Calculated properties

compound  symmetry  system  method  remark  result
Pb2Cd6Se5Te3  P1  Cd_Te[0] center (site 3 of 3), 32-atom cell, from the pure elements  PET-OMat-S (machine-learned potential)  -  ΔEf 2.2 eV
V2AlC  -  (11-20) film, about 7 Å thick (on the ordered crystal's own axes)  HISS  -  E_vac − EF 3.5 eV
chalcopyrite AgGaTe2  -  Zr_Ag center, 1 in 8  HSE06  doubtful  total spin moment ms of the cell 1 μB
monoclinic GeO2  P21/c  (001) surface, 7.0 Å film  LDA  -  conduction band minimum below the vacuum level 5.7 eV
Cu2GeSeS2  Cc  -  r²SCAN  -  E_form -0.4 eV/atom
Ag7Al  C2/m  -  r²SCAN  -  density of states within about 0.4 eV of the Fermi energy 0.281 states/eV per atom
Mn3V3Si2  Pn-3m  -  WC  doubtful  net magnetization 0.2 μ_B/atom
CaMgGe4O10  Pmc21  -  SevenNet-0 (machine-learned potential)  -  ΔH_mix relative to CaGe2O5 (Pbam) and MgGe2O5 (Pbam) 6.532 meV/atom
MgRhIn2  Cmcm  -  PBEsol  -  incompressibility 72 GPa
ScFeAl  Amm2  -  r²SCAN  -  density of states within about 0.4 eV of the Fermi energy 0.644 states/eV per atom; spin polarisation near the Fermi level -30.66 %; highest spin moment of any atom 2.539 μB
YTaN2O  Ima2  -  PBEsol  -  average electron effective mass 0.44 m0
NaBa3Ta2O9  P-3m1  neutral Ba vacancy (site 2 of 2), 45-atom cell  HSE06  -  density of states within about 0.4 eV of the Fermi energy 0.546 states/eV per atom
IrAl5  I4/mcm  neutral Ir interstitial, 48-atom cell, Al-rich  HSE06  doubtful: it includes the strain energy of another functional's geometry  ΔEf 1.8 eV
In2Ga2P3As  Cm  (010)-oriented surface, 8.1 Å film  PBEsol  -  VBM depth below vacuum 5.4 eV
BaAg2SiS2Te2  C2  -  HSE12s  -  calculated min. direct gap 1.605 eV; harmonic mean of the directional hole effective masses 0.451 m0
Ca2Pd3Si  R-3m  As_Si center, 1 in 4  PBEsol  -  density of states within about 0.4 eV of the Fermi energy 0.385 states/eV per atom
K2CuO2  -  (110) thin film, about 11 Å thick (on the ordered crystal's own axes), with Ni for the outermost Cu  PBEsol  -  density of states within about 0.2 eV of the Fermi energy 0.558 states/eV per atom; spin polarisation near the Fermi level -76.57 %; highest spin moment of any atom 1.218 μB
InAl5As3Sb3  P3m1  Al_Sb[0] center (site 1 of 3), 36-atom cell  GAM  doubtful: the moment doesn't fit the electron count, so bands are partly filled on this k-mesh  total spin moment ms of the cell 0.667 μB; highest spin moment of any atom 0.055 μB
MgCd2SSe2  Cmc2_1  (010)-oriented surface, 7.3 Å film  HISS  -  calculated band gap 3.2 eV
orthorhombic SiSe2  -  vanadium replacing silicon, 1 in 12  r²SCAN+D3(BJ)  -  total spin moment ms of the cell 1 μB; highest spin moment of any atom 1.109 μB
HfTi3Cr3N7  I4mm  -  PBEsol  not the ground state  density of states within about 0.4 eV of the Fermi energy 0.485 states/eV per atom; spin polarisation near the Fermi level 19.09 %; Hill-averaged shear modulus GH 167.3 GPa; Hill-averaged Young's modulus 416.9 GPa; elastic constant C11 499.9 GPa; elastic constant C12 186.5 GPa
V7Ni  Im-3m  Co substituting for Ni, 1 in 4  HSE06  -  density of states within about 0.4 eV of the Fermi energy 0.891 states/eV per atom
Lu2CAt2  P-3m1  -  PET-MAD-S 1.6 (machine-learned potential)  doubtful: it includes the strain energy of another functional's geometry  E_form -1.1 eV/atom
ordered Ga0.5Al0.5P  P2_1/m  Ga_Al[0] center, 32-atom cell, from the pure elements  HSE06  doubtful: it includes the strain energy of another functional's geometry  ΔEf 0.2 eV